Calculated properties

formula & space group & theory & result \\
\hline
Al2NP & P-4m2 & PBEsol & elastic stiffness constant C$_{13}$ 101.5 GPa; elastic stiffness constant C$_{33}$ 144.2 GPa; elastic stiffness constant C$_{44}$ 71.95 GPa; VRH Poisson's ratio 0.290; theoretical Vickers hardness (H$_{v}$, empirical model) 9.399 GPa; polycrystalline longitudinal sound velocity 8.664 km/s \\
NaLaSSe & R3m, #160 & PBEsol & elastic stiffness constant C$_{13}$ 22.70 GPa; elastic stiffness constant C$_{33}$ 46.23 GPa; elastic stiffness constant C$_{44}$ 19.60 GPa; VRH Poisson's ratio 0.255; polycrystalline longitudinal sound velocity 3.985 km/s; transverse sound velocity v$_{t}$ of the polycrystalline aggregate 2.285 km/s \\
TaZnGaSi & I$\bar{4}$m2, #119 & HSE06 & elastic stiffness constant C$_{13}$ 64.67 GPa; elastic stiffness constant C$_{33}$ 265.1 GPa; elastic stiffness constant C$_{44}$ 82.85 GPa; VRH Poisson's ratio 0.245; polycrystalline longitudinal sound velocity 5.307 km/s; transverse sound velocity v$_{t}$ of the polycrystalline aggregate 3.083 km/s \\
La$_{2}$AsTe & P4/mmm, #123 & PBEsol & elastic stiffness constant C$_{13}$ 16.03 GPa; elastic stiffness constant C$_{33}$ 173.7 GPa; elastic stiffness constant C$_{44}$ 19.87 GPa; intraband plasma frequency ω$_{p}$ (isotropic average) 3.957 eV; basal-plane Drude plasma energy ħω_p 3.972 eV; unscreened plasma frequency along c 3.928 eV \\
CaPbTe$_{2}$ & R$\bar{3}$m, #166 & PBEsol & elastic stiffness constant C$_{13}$ 33.05 GPa; elastic stiffness constant C$_{33}$ 64.39 GPa; elastic stiffness constant C$_{44}$ 37.02 GPa; VRH Poisson's ratio 0.263; polycrystalline longitudinal sound velocity 3.403 km/s; transverse sound velocity v$_{t}$ of the polycrystalline aggregate 1.931 km/s \\
In$_{3}$GaAl$_{2}$N$_{6}$ & P3m1, #156 & optPBE-vdW & elastic stiffness constant C$_{13}$ 82.13 GPa; elastic stiffness constant C$_{33}$ 301.2 GPa; elastic stiffness constant C$_{44}$ 58.19 GPa; VRH Poisson's ratio 0.288; theoretical Vickers hardness (H$_{v}$, empirical model) 10.77 GPa; polycrystalline longitudinal sound velocity 6.519 km/s \\
ScCd2 & P6/mmm & PBEsol & elastic stiffness constant C$_{13}$ 39.86 GPa; elastic stiffness constant C$_{33}$ 102.1 GPa; elastic stiffness constant C$_{44}$ 30.98 GPa; intraband plasma frequency ω$_{p}$ (isotropic average) 5.257 eV; basal-plane Drude plasma energy ħω_p 4.324 eV; unscreened plasma frequency along c 6.747 eV \\
IrAu$_{3}$ & I4/mmm, #139 & PBEsol & elastic stiffness constant C$_{13}$ 204.3 GPa; elastic stiffness constant C$_{33}$ 245.1 GPa; elastic stiffness constant C$_{44}$ 73.81 GPa; intraband plasma frequency ω$_{p}$ (isotropic average) 4.496 eV; basal-plane Drude plasma energy ħω_p 4.675 eV; unscreened plasma frequency along c 4.115 eV \\